{"compound": "wurtzite AlN", "space_group": "P63mc", "system": "Be on Al's site next to Mg on Al's site, charge -1, spin 1/2, about Cs symmetry, nucleus: Al with 4 N at 1.87 to 1.90 Å, 1.9 Å from the atom with the most spin, mean of 2 alike", "method": "HSE06", "remark": "the isotropic part lacks core polarization", "smallest-magnitude principal value of the ²⁷Al hyperfine tensor [MHz]": -24.2, "principal ²⁷Al hyperfine coupling of second-largest magnitude [MHz]": -26.3, "largest-magnitude principal component of A(²⁷Al) [MHz]": -26.9}